When AgVOF4 in P21/c is calculated with r²SCAN+SOC (remark: The holes are so heavy that they may hop rather than move in bands, which the calculation assumes), the undoped Seebeck coefficient at 900 K is 752 uV/K.
We ran r²SCAN+rVV10 and r²SCAN on Tl₂CdGeTe₄ in No. 121 and found that its largest thickness-shear coupling k² is 5.0 %, its thin-film piezo coefficient e31f (max.) is 0.50 C/m2 and its largest energy harvesting figure of merit e_31,f²/ε is 0.94 GPa.
When negative charge carriers (e⁻) in CaAu₂SnSe₄ in No. 23 is calculated with HSE06+SOC, the thermoelectric power at 600 K and a carrier density of 1e+18 cm⁻³ is -503 uV/K, the thermoelectric power at 600 K and a carrier density of 1e+19 cm⁻³ is -308 uV/K, the thermoelectric power at 600 K and a carrier density of 1e+20 cm⁻³ is -145 uV/K and the thermoelectric power at 600 K and a carrier density of 1e+21 cm⁻³ is -74 uV/K.
When MnScIrO₆ in No. 163 is calculated with r²SCAN+U, the vibrational free energy F_vib at T = 50 K is 68 meV atom⁻¹, the vibrational free energy F_vib at T = 100 K is 67 meV atom⁻¹, the vibrational free energy F_vib at T = 200 K is 60 meV atom⁻¹, the vibrational free energy F_vib at T = 298 K is 46 meV atom⁻¹, the vibrational free energy F_vib at T = 600 K is -33 meV atom⁻¹ and the vibrational free energy F_vib at T = 1000 K is -193 meV atom⁻¹.
When hole-type charge carriers in MoO₂Cl₂·H₂O in No. 31 is calculated with HSE06+SOC, the thermoelectric power at 300 K and a carrier density of 1e+18 cm⁻³ is 772 uV/K, the thermoelectric power at 300 K and a carrier density of 1e+19 cm⁻³ is 574 uV/K, the thermoelectric power at 300 K and a carrier density of 1e+20 cm⁻³ is 378 uV/K and the thermoelectric power at 300 K and a carrier density of 1e+21 cm⁻³ is 195 uV/K.
We ran r2SCAN on BaNd₂ZnO₅ in No. 140 (remark: 4f levels left out) and found that its calculated energy gap is 3.5 eV.
We ran r²SCAN+SOC on Ca₄SnS₅ in No. 79 and found that its undoped a-axis Seebeck coefficient at 900 K is -1041 uV/K and its S_c (undoped, 900 K) is 509 uV/K.
When Mg₂ZnN₂ in No. 12 (at 300 K) is calculated with r2SCAN, the frequency at 50% cumulative lattice thermal conductivity is 60 cm⁻¹ and the frequency at 90% cumulative lattice thermal conductivity is 278 cm⁻¹.
When electrons in Zn2SnSiP4 in I-4 is calculated with r²SCAN+SOC, the thermoelectric power at 900 K and a carrier density of 1e+18 cm⁻³ is -632 uV/K, the thermoelectric power at 900 K and a carrier density of 1e+19 cm⁻³ is -437 uV/K, the thermoelectric power at 900 K and a carrier density of 1e+20 cm⁻³ is -264 uV/K and the thermoelectric power at 900 K and a carrier density of 1e+21 cm⁻³ is -137 uV/K.
When YAuSe₂ in No. 31 is calculated with r2SCAN, the powder SHG coefficient is 21.6 pm/V, the largest second-harmonic generation d coefficient for all-parallel polarisations is 32.2 pm/V and the Miller's ratio is 0.051 pm/V.
We ran r2SCAN on CuNbS3 in Pnma and found that its electronic part of the relative permittivity (ε_el) is 12.4, its phonon contribution to the static permittivity is 14.3, its optical refractive index is 3.52, its optical anisotropy Δn is 1.324, its below-bandgap Fresnel reflectance is 0.311 and its electronic dipole polarizability is 18.9 Å³ per formula unit.
We ran r²SCAN+U and HSE06 on InCrVF₆ in No. 149 (remark: signs depend on the cell's orientation) and found that its piezoelectric constant d14 is 0.3 pC/N and its piezoelectric constant d22 is -3.1 pC/N.
When CaNiGe₂O₆ in No. 15 is calculated with HSE06, the electronic part of the relative permittivity (ε_el) is 3.39, the optical refractive index is 1.84, the optical anisotropy Δn is 0.041, the below-bandgap Fresnel reflectance is 0.088 and the electronic dipole polarizability is 12.5 Å³ per formula unit.
We ran r²SCAN+U on CuNiFe₄O₈ in No. 12 and found that its rms vibrational amplitude of Cu in the a direction at 298 K is 0.070 Å, its rms vibrational amplitude of Cu in the b direction at 298 K is 0.065 Å, its square root of the c-axis mean-square displacement (MSD) of Cu at 298 K is 0.065 Å, its rms vibrational amplitude of Ni in the a direction at 298 K is 0.069 Å, its rms vibrational amplitude of Ni in the b direction at 298 K is 0.067 Å and its square root of the c-axis mean-square displacement (MSD) of Ni at 298 K is 0.063 Å.
We ran r2SCAN on scheelite-type silver pertechnetate in No. 88 (at 300 K) and found that its lattice thermal conductivity along the a axis is 0.97 W/(m·K), its κ_L along b is 0.97 W/(m·K) and its lattice thermal conductivity along [001] is 0.85 W/(m·K).
We ran r2SCAN on Zr₂CoP in No. 11 and found that its nearest-neighbour bond length d(Co–P) is 2.32 Å and its nearest-neighbour bond length d(Zr–Co) is 2.65 Å.
We ran HSE06 on Tutton salt Rb₂Co(SO₄)₂·6H₂O and found that its electronic part of the relative permittivity (ε_el) is 2.20, its optical refractive index is 1.48, its optical anisotropy Δn is 0.018, its below-bandgap Fresnel reflectance is 0.038 and its electronic dipole polarizability is 23.3 Å³ per formula unit. In experiments on it, the refractive index is 1.486 (monoclinic, least principal value) and the size of the birefringence is 0.0155 (monoclinic Tutton's salt, single crystal, at 589 nm).
We ran r²SCAN+rVV10 on K₄HgSb₂ in No. 166 and found that its root-mean-square displacement of K along one axis at 0 K is 0.073 Å, its root-mean-square displacement of Hg along one axis at 0 K is 0.046 Å and its root-mean-square displacement of Sb along one axis at 0 K is 0.049 Å.
We ran HSE06 on La2Mn2O3Se2 in I4/mmm and found that its electronic part of the relative permittivity (ε_el) is 5.88, its optical refractive index is 2.42, its optical anisotropy Δn is 0.096, its below-bandgap Fresnel reflectance is 0.173 and its electronic dipole polarizability is 23.9 Å³ per formula unit.
We ran r²SCAN+U on monoclinic bismuth manganite in No. 15 and found that its vibrational free energy F_vib at T = 50 K is 55 meV atom⁻¹, its vibrational free energy F_vib at T = 100 K is 53 meV atom⁻¹, its vibrational free energy F_vib at T = 200 K is 41 meV atom⁻¹, its vibrational free energy F_vib at T = 298 K is 21 meV atom⁻¹, its vibrational free energy F_vib at T = 600 K is -80 meV atom⁻¹ and its vibrational free energy F_vib at T = 1000 K is -269 meV atom⁻¹.
We ran r²SCAN+SOC on negative charge carriers (e⁻) in ADP (ammonium dihydrogen phosphate) in No. 122 and found that its thermoelectric power at 900 K and a carrier density of 1e+18 cm⁻³ is -551 uV/K, its thermoelectric power at 900 K and a carrier density of 1e+19 cm⁻³ is -354 uV/K and its thermoelectric power at 900 K and a carrier density of 1e+20 cm⁻³ is -169 uV/K.
When vanadium dioxide in No. 130 is calculated with r²SCAN+U and PBEsol+U, the strongest IR peak position is 516 cm⁻¹, the absolute infrared intensity of the most intense band is 1200 km/mol, the total intensity of the IR-active modes is 3415 km/mol and the highest polar LO phonon frequency is 919 cm⁻¹.
When Zn₄B₆O₁₂Se in No. 217 is calculated with r2SCAN (remark: signs depend on the cell's orientation), the r41 Pockels coefficient is 0.40 pm/V.
We ran r²SCAN+U on BaMn₂O₄ in No. 11 (at 300 K) and found that its lattice thermal conductivity along the a axis is 10 W/(m·K), its κ_L along b is 3.7 W/(m·K) and its lattice thermal conductivity along [001] is 3.5 W/(m·K).